Computed values

PBEsol on rescaled r2SCAN geometries gives an extra Cl atom in amorphous Ti35Si22N43 (mean over cells, most stable site half filled in equilibrium with ideal Cl2 gas) (remark: not checked against measurements; a site's energy may be too low, if the glass itself settled; a most stable site has a host atom moved to another place, and a lower one may have been missed; the glass itself settled at a site, which makes this unsure; a learned potential made the glass) a log₁₀(P_gas/1 bar) at T = 25 °C of -47.5, a log₁₀(P_gas/1 bar) at T = 100 °C of -36.1 and a log₁₀(P_gas/1 bar) at T = 400 °C of -16.1.